Within optB86b-vdW, Mo2HfSi6 [No. 21] is found to have a ΔH_f of -0.4 eV per atom.
Within GGA-PBE, NiCo2Tb2Si4 [No. 64] is found to have a ΔH_f of -0.7 eV per atom.
Within GGA-PBE, SnSSe [No. 8] (remark: doubtful: it includes the strain energy of another functional's geometry) is found to have a ΔH_f of -0.3 eV per atom.
Nb4CN3 [No. 221] was studied in PET-OMat-S (machine-learned potential), where its ΔH_f equals -0.8 eV per atom.
Li3PTe4 [No. 121] was studied in r²SCAN (remark: doubtful: it includes the strain energy of another functional's geometry), where its ΔH_f equals -0.6 eV per atom.
Within MACE-MPA-0 (machine-learned potential), Hf2ScKO6 [No. 123] is found to have a ΔH_f of -3.1 eV per atom.
Within LDA+SOC, 1T-HfSe2 (remark: doubtful: it includes the strain energy of another functional's geometry) is found to have a ΔH_f of -1.3 eV per atom.
ordered In0.5Al0.5As [No. 156] was studied in r²SCAN, where its ΔH_f equals -0.5 eV per atom.
Within LDA, AlYSc3N5 [No. 160] (remark: doubtful: it includes the strain energy of another functional's geometry) is found to have a ΔH_f of -2.0 eV per atom.
Within PBE+U, FeHgGe2O6 [No. 21] is found to have a ΔH_f of -1.6 eV per atom.
Al2LuLaO6 [No. 6] was studied in GGA-PBE (remark: doubtful: it includes the strain energy of another functional's geometry), where its ΔH_f equals -3.0 eV per atom.
BiPO4 [No. 65] was studied in r²SCAN, where its ΔH_f equals -1.3 eV per atom. As measured, BiPO4 (monoclinic, P21/c) has a formation enthalpy of -1173 kJ/mol.
ZnSn3O4 [P4mm] was studied in SevenNet-l3i5 (machine-learned potential) (remark: doubtful: it includes the strain energy of another functional's geometry), where its ΔH_f equals -1.2 eV per atom.
Pt2AgNi [No. 166] was studied in GGA-PBEsol, where its ΔH_f equals 0.0 eV per atom.
Within GGA-PBEsol, Li2PbGeS4 [C2/m] (remark: doubtful: it includes the strain energy of another functional's geometry) is found to have a ΔH_f of -0.7 eV per atom.
Within GGA-PBE, YNi2B2Ge [I4/mmm] (remark: doubtful: it includes the strain energy of another functional's geometry) is found to have a ΔH_f of -0.1 eV per atom.
ordered Na0.5Li2.5As [No. 156] was studied in PET-OMat-S+D3(BJ) (machine-learned potential), where its ΔH_f equals -0.7 eV per atom.
Within SevenNet-l3i5 (machine-learned potential), SnZrSi2O8 [I-4m2] is found to have a ΔH_f of -2.6 eV per atom.
Within SCAN, ZrN [No. 194] (initial structure: P-3m1) (remark: doubtful: it includes the strain energy of another functional's geometry) is found to have a ΔH_f of -2.0 eV per atom. Experimentally, ZrN (Fm-3m) has a formation enthalpy of -365.3 kJ/mol (298.15 K).
InGa5Al2N8 [I-4m2] was studied in LDA (remark: doubtful: it includes the strain energy of another functional's geometry), where its ΔH_f equals -0.9 eV per atom.
NiCu5 [P4/mmm] was studied in GGA-PBEsol, where its ΔH_f equals 0.0 eV per atom.
ScSbSe2Te [No. 160] was studied in GGA-PBEsol (remark: doubtful: it includes the strain energy of another functional's geometry), where its ΔH_f equals -0.8 eV per atom.
Within SevenNet-0 (machine-learned potential), BiScY2O6 [No. 146] is found to have a ΔH_f of -3.0 eV per atom.
Within r2SCAN+rVV10, ordered Ga2S1.5Te1.5 [No. 12] is found to have a ΔH_f of -0.4 eV per atom.
VCa2Na3O6 [No. 70] was studied in PBE+U, where its ΔH_f equals -2.5 eV per atom.
Within rev-vdW-DF2, InBNSb [No. 25] is found to have a ΔH_f of 0.2 eV per atom.
Within r²SCAN, LaGe [No. 62] is found to have a ΔH_f of -0.9 eV per atom.
ordered Hf0.2Zr0.8N [No. 71] was studied in vdW-DF-cx (remark: doubtful: it includes the strain energy of another functional's geometry), where its ΔH_f equals -2.2 eV per atom.
CdPbTe2 [No. 31] was studied in r²SCAN (remark: doubtful: it includes the strain energy of another functional's geometry), where its ΔH_f equals -0.4 eV per atom.
Zn3MgP2S [No. 123] was studied in PET-MAD-S 1.6 (machine-learned potential), where its ΔH_f equals -0.2 eV per atom.
Within RPBE, Ge8S2Se3Te3 [No. 25] (remark: doubtful: it includes the strain energy of another functional's geometry) is found to have a ΔH_f of -0.1 eV per atom.
Within LDA, Ga2In2PAs3 [No. 160] (remark: doubtful: it includes the strain energy of another functional's geometry) is found to have a ΔH_f of -0.2 eV per atom.